crystal; case; functional; remark; result
bare Al(111); "N atom (bonded to 2 C, and to Al of the surface; one of 2 alike) of intact adsorbed Sn(NMe2)4, coverage 0.91 per nm²"; PBEsol ΔSCF on r2SCAN+rVV10 geometries; "its lab check passed, but had no case like this; partly dissociated, with a bond stretched by over 18%; at best metastable, as a reacted form is lower"; N 1s core-level binding energy relative to EF (calibrated against one experimental peak) 398.16 eV
clean (001) face of HfO2 in the monoclinic phase; N atom (bonded to 3 Si) of intact adsorbed trisilylamine, coverage 0.95 per nm²; PBEsol ΔSCF on r2SCAN+rVV10 geometries; "its lab check passed, but had no case like this; the surface is metastable, as it has a lower form; at best metastable, as a reacted form is lower; a bond of the surface opens"; binding energy Eb of the nitrogen 1s level with respect to the vacuum level of the surface without adsorbates (calibrated to one measured line) 403.43 eV
bare TiN(100); "surface N atom (bonded to 5 Ti, and to Zr of the adsorbate; 0.1 Å above the adsorbate-free surface's top heavy atom) beside the adsorbed product of the step Zr(NEtMe)4 → Zr(NEtMe)3* + NEtMe*, coverage 0.86 per nm²"; PBEsol ΔSCF on r2SCAN+rVV10 geometries; "its lab check passed, but had no case like this; the product may have lower forms"; "N 1s core-level binding energy relative to EF (calibrated against one experimental peak) 397.64 eV; N 1s binding energy shift relative to the substrate peak 0.20 eV"
TiN(001)/amorphous Ta2O5/TiN(001) with an excess of 5.2 O atoms nm⁻²; "N atom (bonded to 1 C at 1.39 Å, 2 Ti at 1.99 to 2.27 Å and 1 Ta at 2.21 Å; bonded to the added C; 1.4 Å outside the electrode's outer plane) at C on O's site (in the electrode's outer plane) in a stack"; LAK ΔSCF on r2SCAN geometries; "atoms' shifts narrowly missed their lab check; one small model of the interface; includes a wider rearrangement of the stack; atoms move off their sites"; "N 1s BE (vs. EF, calibrated to one measured line) 397.16 eV; ΔBE of N 1s (reference: mean line inside the electrode, defect absent) -0.05 eV"